Simulation summary

Ni3AlB (space group P63/mmc) | DFT-r2SCAN | N_3d(EF) of Ni in states/(eV·Ni atom): 0.61 | N_3p(EF) of Al in states/(eV·Al atom): 0.25 | N_2p(EF) of B in states/(eV·B atom): 0.32
LaPtP (space group P63/mmc) | DFT-HSE06 | theoretical Eg (with SOC): 0.00 eV
Ce2CmO6 (space group P-3m1) | DFT-r2SCAN | interband absorption onset energy: 0.31 eV | fraction of incident sunlight absorbed by an opaque specimen: 76 % | T_lum (film thickness 10 nm): 60 % | width of the photon-energy range with hyperbolic dispersion: 0.13 eV | mean imaginary part of the interband dielectric function from 800 to 2500 nm: 0.66
thallium strontium nickel fluoride (Tl3SrNi2F9) (space group P-3m1, trigonal) | DFT-HSE06 | theoretical bandgap energy: 5.1 eV
strontium nickel iridium germanide (SrNiIrGe2) (space group I-4m2, tetragonal) | DFT-r2SCAN | electronic density of states N(EF) with SO coupling: 0.44 per eV per atom
dimer-phase Cs3Sb2I9 | r2SCAN+rVV10 | me* (DOS): 0.42 mₑ | NC (300 K): 6.9e+18 cm⁻³ | CB1–CB2 separation: 0.00 eV | effective mass of holes: 1.4 mₑ | hole DOS mass mdh: 3.9 mₑ | effective density of states at the valence band edge at 300 K: 1.9e+20 cm⁻³
Pr3NaGe4O13 (space group P-1, triclinic) | r2SCAN shifted to the HSE06 gap (remark: 4f levels left out) | direct absorption onset at α = 1 μm⁻¹: 5.59 eV | theoretical absorption onset relative to the band gap: 0.33 eV | direct absorption onset at α = 10 μm⁻¹: 6.47 eV | 589 nm absorption coefficient due to k-conserving transitions: 0.00 per μm | limiting efficiency of a 0.5-micrometre-thick solar cell based on the direct absorption spectrum: 0.0 %
cesium beryllium fluoride (Cs2BeF4) (space group Pnma, orthorhombic) | DFT-r2SCAN | B0: 28 GPa
cesium yttrium mercury selenide (CsYHgSe3) (space group Cmcm, orthorhombic) | r2SCAN+rVV10 shifted to the HSE06 gap | theoretical absorption onset relative to the band gap: 0.10 eV | direct absorption onset at α = 10 μm⁻¹: 3.25 eV | 589 nm absorption coefficient due to k-conserving transitions: 0.00 per μm | limiting efficiency of a 0.5-micrometre-thick solar cell based on the direct absorption spectrum: 13.2 %
potassium gold bromide (KAuBr4) (space group P21/c, monoclinic) | r2SCAN+rVV10 | energy offset between the first and second valence bands: 0.06 eV
K2TbIO6 (space group Fm-3m) | DFT-r2SCAN | Bader partial charge averaged over K sites: 0.85 e | Bader partial charge averaged over Tb sites: 2.25 e | Bader partial charge averaged over I sites: 3.72 e | Bader partial charge averaged over O sites: -1.28 e
Ti-Nb-Zn compound Ti4NbZn3 (space group Pmmm, orthorhombic) | DFT-r2SCAN | product of resistivity and electron mean free path along the least favourable axis: 27.1 ×10⁻¹⁶ Ω m²
Mg-In compound Mg7In6 (space group R-3m, rhombohedral) | DFT-r2SCAN | ωp: 6.62 eV | RMS Fermi velocity: 9.71 ×10⁵ m/s | ρ0 × λ: 11.6 ×10⁻¹⁶ Ω m² | ωp,min: 6.45 eV | largest intraband plasma frequency: 6.97 eV | ρλ along the most favorable axis: 10.8 ×10⁻¹⁶ Ω m²
Y2SnF8 (space group C2/m) | r2SCAN shifted to the HSE06 gap | n(0): 1.70 | electronic dielectric constant: 2.90 | real refractive index (589 nm): 1.73 | Δn(λ → ∞): 0.031 | Δn at 589 nm: 0.031 | reciprocal dispersive power: 39
zirconium niobium gold germanide (ZrNbAu2Ge4) (space group P4mm, tetragonal) | DFT-r2SCAN | formation energy from the elements: -0.3 eV atom⁻¹
titanium ruthenium sulfide (Ti4RuS8) (space group C2/m, monoclinic) | DFT-r2SCAN | real permittivity ε′ at 633 nm: 7.3 | imaginary relative permittivity (2nk) at 633 nm: 8.7
K2Ge3As3 (space group Pnnm, orthorhombic) | r2SCAN+rVV10 | nearest-neighbour Ge–As distance: 2.43 Å | nearest-neighbour K–As distance: 3.31 Å
BaEuH2Br2 (space group P4mm) | DFT-r2SCAN | energy above hull (E_hull): 23 meV atom⁻¹ | cohesive energy: 3.52 eV atom⁻¹ | ρ_calc: 5.39 g/cm3
Zr3Fe3N (space group Fd-3m) | DFT-r2SCAN | net magnetization: 0.61 T | spin polarization of the density of states at the Fermi level: -40 %
Fe-Co-Ga compound FeCo3Ga2 (space group P4/mmm, tetragonal) | r2SCAN + SOC | magnetic polarization J (spin only): 0.85 T
cesium sodium technetium oxide (CsNaTcO4) (space group I-4, tetragonal) | r2SCAN+rVV10 | mean atomic spin moment of technetium including its induced spin density: 1 Bohr magnetons
HfAsTe (space group Immm) | DFT-r2SCAN | reflectance (λ = 450 nm): 37 % | reflectance (λ = 550 nm): 41 % | reflectance (λ = 633 nm): 41 % | reflectance (λ = 650 nm): 42 %
soddyite (U2SiO8·2H2O) | DFT-HSE06 | theoretical minimum direct band gap: 4.07 eV | theoretical Eg (with SOC): 3.78 eV | theoretical smallest direct gap including spin–orbit coupling (SOC): 3.78 eV
Mg-Au-Ga compound Mg3Au4Ga (space group P4/mmm, tetragonal) | DFT-r2SCAN (remark: metallic, and in good metals electrons carry most of the heat) | bulk/shear modulus ratio: 3.69 | longitudinal sound velocity: 3.44 km s⁻¹ | shear sound velocity: 1.53 km s⁻¹ | Debye sound velocity vD: 1.73 km s⁻¹ | characteristic Debye temperature Θ: 199 K | κL,min: 0.54 W/m·K
PuH2CP2O6 (space group C2/m) | DFT-r2SCAN | net magnetic moment μ: 0.3 μB/atom
TbCo9Si4 (space group I4/mcm) | DFT-r2SCAN | product of resistivity and electron mean free path along the least favourable axis: 31.8 ×10⁻¹⁶ Ω m² | spin polarization of the current: 98 %
ZrPt5Al (space group P4/mmm) | DFT-r2SCAN | volume: 16 Å³ per atom
PtAu2F8 (space group P-1) | r2SCAN+rVV10 | platinum 5d occupation number per atom: 7.3 | occupied Pt 5d band center relative to the valence band maximum: -3.57 eV | gold 5d occupation number per atom: 9.1 | occupied Au 5d band center relative to the valence band maximum: -3.10 eV | fluorine 2p occupation number per atom: 5.5 | occupied F 2p band center relative to the valence band maximum: -4.05 eV
Pt-Ag compound PtAg2 (space group P-3m1, trigonal) | DFT-r2SCAN (remark: metallic, and in good metals electrons carry most of the heat) | bulk/shear modulus ratio: 3.12 | longitudinal sound velocity: 3.97 km s⁻¹ | shear sound velocity: 1.88 km s⁻¹ | Debye sound velocity vD: 2.12 km s⁻¹ | characteristic Debye temperature Θ: 249 K | κL,min: 0.67 W/m·K
barium lanthanum cobalt oxide (BaLa4Co5O15) (space group P-1, triclinic) | r2SCAN+U shifted to the HSE06 gap | n(0): 2.72 | electronic dielectric constant: 7.38 | real refractive index (589 nm): 3.28 | Δn(λ → ∞): 0.112 | Δn at 589 nm: 0.646 | direct absorption onset at α = 1 μm⁻¹: 1.55 eV
Y-Mg-Sn compound Y6Mg23Sn (space group Fm-3m, cubic) | DFT-r2SCAN | Bader partial charge averaged over Y sites: 1.33 e | Bader partial charge averaged over Mg sites: -0.25 e | Bader partial charge averaged over Sn sites: -2.26 e
Ho5Au2Bi (space group I4/mcm) | DFT-r2SCAN | electric field gradient Vzz at Bi: -14.3 ×10²¹ V/m² | (Vxx − Vyy)/Vzz at the Bi site: 0.00 | Bi quadrupolar coupling constant CQ (absolute value): 146 MHz | position of the highest-frequency peak in the bismuth NQR spectrum: 24.4 MHz